| Compound | Space group | System | Method | Result | measured |
|---|---|---|---|---|---|
| hexagonal VRe$_4$N$_3$ | P6$_3$/mmc | - | r²SCAN | volume 10.8 Å³/atom | - |
| ZrTiNb3In | P4mm | - | r2SCAN+rVV10 | formation energy -0.13 eV/atom | - |
| orthorhombic Zr$_3$Co | Pnma | - | r²SCAN | net magnetic moment 0.00 μB/atom | - |
| orthorhombic La$_4$O$_4$S$_3$ | Amm2 | - | r²SCAN | lattice thermal conductivity in its best direction at 300 K by the Boltzmann equation in r2SCAN 7.74 W/(m K) | - |
| tetragonal LiPd$_2$Ga | P4/mmm | - | r²SCAN | volume 13.6 Å³/atom | - |
| cubic LiNiGa$_2$ | Fm$\bar{3}$m | - | r²SCAN | bulk modulus 108 GPa | - |
| tetragonal V$_3$AlH(001) | P4$_2$/mnm | - | r²SCAN | surface energy 2.25 J/m2 | - |
| Ag2ZnSiSe4 | I-4 | - | Meep, on r2SCAN with the gap of HSE06 | wire-grid extinction ratio at 248 nm 41.4 dB; wire-grid transmittance at 248 nm 41 % | - |
| KNbSe2 | P63/mmc | - | HSE06 with spin-orbit coupling where it matters, over all directions | mean electron effective mass 0.77 m_e | - |
| cubic W$_4$O$_7$ | Fd$\bar{3}$m | temperature: 300 | r2SCAN+U | share of the heat-carrying phonons' scattering that is by four-phonon collisions in r2SCAN+U at 300 K 9 %; free path beyond which half of the heat is carried at 300 K by the Boltzmann equation in r2SCAN+U 148.4 nm | - |
| Mg24Bi8N7 | Pm-3m | - | r²SCAN | net magnetic moment 0.00 μB/atom | - |
| rhombohedral InGeS | R$\bar{3}$m | - | r2SCAN+rVV10 | volume 25.1 Å³/atom | - |
| monoclinic BaS$_7$ | C2 | element: Ba | r²SCAN | lowest frequency by r2SCAN among the optical phonons at the zone's centre and the waves that double the cell 17 cm⁻¹ | - |
| orthorhombic Si$_2$Te | Cmcm | - | r2SCAN+D4 | net magnetic moment 0.00 μB/atom | - |
| Ga2Ge3Se | I-4m2 | - | HSE | calculated least direct gap 0.34 eV | - |
| monoclinic NOF$_3$ | Cc | - | r2SCAN+rVV10 | net magnetic moment 0.00 μB/atom | - |
| hexagonal Laves phase VBe$_2$ | - | - | r²SCAN | density 3.94 g/cm³; cohesive energy 4.34 eV/atom; states at Fermi level 0.532 per eV per atom | density = 3.834 g/cm³ (X-ray density) |
| Sc2ReTc3 | P63/mmc | - | r²SCAN | density 9.36 g/cm³; energy above competing phases 6 meV/atom; cohesive energy 6.06 eV/atom; states at Fermi level 0.94 per eV per atom | - |
| AlCrO2(OH)2 | Pm | - | r2SCAN+U, for one domain at 0 K | size of the longitudinal piezoelectric coefficient d along c 2.1 pC/N | - |
| monoclinic Mn$_4$GeSi$_3$ | Pm | - | r²SCAN | shear modulus 79 GPa; Young's modulus 184 GPa | - |
| orthorhombic CTe$_2$(012) | Cmce | - | r2SCAN+rVV10 | surface energy 0.18 J/m2 | - |
| cubic In$_3$GaSb$_4$ | P$\bar{4}$3m | - | r2SCAN+rVV10 | shear modulus 25 GPa; Young's modulus 63 GPa | - |
| Be3BAs4 | I-42m | - | r²SCAN | net magnetic moment 0.00 μB/atom | - |
| trigonal CaTiTa$_2$V$_2$Co$_2$Ru$_3$Sb$_6$ | P3m1 | - | GGA-PBEsol | net magnetic moment 0.00 μB/atom | - |